Calculated properties

Mn-Fe compound MnFe (Pm-3m)
functional: PBEsol+DMFT
maximum long-time d-shell magnetic moment in the paramagnetic phase: 1.980 μ_B
maximum instantaneous local moment of a d shell: 2.683 μ_B

BaAu2Ga2 (P4/nmm)
functional: rSCAN
atomic volume: 23 Å3/atom

La-Mg-Ag-Pb compound La₄MgAgPb₂ (P4/nmm), SL with (m, n) = (2, 2)
functional: PET-MAD-S 1.6 (machine-learned potential)
remark: doubtful: it relaxed to a cell whose proportions differ from the given one's by over 8%
atomic volume: 31 Å3/atom

manganese ruthenium antimonide MnRu₂Sb (P4/mmm)
functional: r²SCAN
total magnetic moment per atom: 1.0 μB per atom

Zr₂Mn₂Co₂SnPb (Pmn2₁), SL with (m, n) = (2, 2)
functional: PET-OMat-S (machine-learned potential)
isotropic shear modulus μ (Hill approximation): 73.89 GPa
Young's modulus (Voigt–Reuss–Hill average): 188.9 GPa
polycrystalline Poisson's ratio ν (Hill average): 0.278
longitudinal wave velocity of the polycrystalline aggregate: 4.982 km s⁻¹
shear sound speed (polycrystalline): 2.761 km s⁻¹
elastic Debye temperature θD: 365.2 K

ordered In₀.₅Al₀.₅P₀.₅Sb₀.₅ (P-4m2)
functional: GGA-PBEsol
E_form: -0.2 eV atom⁻¹

Sr₂H₂O₂ClBr (P3m1)
functional: SCAN
atomic volume: 19 Å3/atom

ordered Ba₀.₅Sr₀.₅Mg₀.₅Zn₀.₅Si (Pm), SL with (m, n) = (2, 2)
functional: PET-OMAD-S (machine-learned potential)
isotropic shear modulus μ (Hill approximation): 26.39 GPa
Young's modulus (Voigt–Reuss–Hill average): 64.86 GPa
polycrystalline Poisson's ratio ν (Hill average): 0.229
longitudinal wave velocity of the polycrystalline aggregate: 4.264 km s⁻¹
shear sound speed (polycrystalline): 2.529 km s⁻¹
elastic Debye temperature θD: 285.7 K

GdYIn2Al4 (P4/mmm), 1 + 1 superlattice
functional: PBEsol+SOC
total magnetic moment per atom: 0.9 μB per atom

Pt2NiGa (I4/mmm)
functional: r²SCAN
electronic density of states near the Fermi level (within about 0.4 eV): 0.706 states/eV per atom
spin polarisation near the Fermi level: -61.51 %
largest on-site spin moment: 0.740 μ_B

Ba-Cu-Ag compound Ba₄Cu₃Ag₃ (P2/m), SL with (m, n) = (1, 1)
functional: TM
electronic density of states near the Fermi level (within about 0.4 eV): 0.564 states/eV per atom

Pt-Co-Ni-Al compound Pt₂CoNi₂Al₃ (R3m)
functional: MACE-MPA-0 (machine-learned potential)
E_form: -0.6 eV atom⁻¹